Computed values

| Formula | Symmetry | System | Functional | Remark | Result |
|---|---|---|---|---|---|
| ordered Sc2S0.5Te2.5 | C2/m, #12 | - | GGA-PBEsol | - | calculated bandgap 0.00 eV |
| ordered GaAs0.625Sb0.375 | Pmm2, #25 | neutral As-on-Ga antisite defect (As_Ga) (site 1 of 6), 32-atom host supercell | r²SCAN | - | net spin magnetisation per cell 0.072 μB; largest single-site spin moment (m_max) 0.011 μB |
| Au3InGaSn | P2_1/m, #11 | neutral Sn monovacancy (V_Sn), relative to the pure elements, supercell of 24 atoms | OFR2 | doubtful: it includes the strain energy of another functional's geometry | formation energy E_f 0.99 eV |
| Ag4Cd2Si2SeSTe6 | P1, #1 | - | HSE | - | mixing energy relative to Ag2CdSiSTe3 and Ag2CdSiSeTe3 in the P1 structure -3.487 meV atom⁻¹ |
| Mg3MoN3 | Cmcm | - | GGA-PBEsol | - | average volume per atom 11.5 Å3/atom |
| KMnF4 | P2_1/c, #14 | (010) facet, 11.5 Å thin film | BEEF-vdW | doubtful: it includes the strain energy of another functional's geometry | specific surface energy 0.35 J m⁻² |
| Nb2WS4Se2 | Cm, #8 | two-dimensional structure, 1 layer thick | r2SCAN+D3(BJ) | - | cleavage energy 0.47 J m⁻² |
| Na6CdGe2 | C2/m, #12 | In replacing Cd (In_Cd), on 1 of 4 sublattice sites | r2SCAN+SOC | doubtful: it includes the strain energy of another functional's geometry | ΔE_sub 0.16 eV |